First-principles data

Within r2SCAN on HSE06 geometries, Bi on a lattice site adjacent to S on a lattice site in germanium (at the measured lattice, charge 0, spin 1/2, about Cs symmetry, nucleus: Ge with 3 Ge at 2.43 to 2.45 Å and 1 Bi at 2.72 Å, 6.18 Å from the atom with the most spin) (remark: this charge is never the stable one; sensitive to the k-mesh) is found to have a net spin on the atom (in its Voronoi cell) of 0.025 electrons.
Within DFT-r2SCAN, an O atom (neighbours Ga at 1.78 Å (which has 4 O), Ga at 1.79 Å (4 O); 2.94 Å from the defect) at interstitial H (charge -1; as H on metal; nearest metals Ga at 1.5 Å, Ga at 2.7 Å, Ga at 2.8 Å, Ga at 3.2 Å and Zn at 3.3 Å) in amorphous InGaZnO4 of low density (5.53 g/cm³) (remark: such values missed their lab check; a learned potential made the glass; usually not the lowest form at this charge; includes a lasting rearrangement of the glass) is found to have a quadrupole coupling C_Q of ¹⁷O of -6.37 MHz and a field-gradient asymmetry η of 0.43.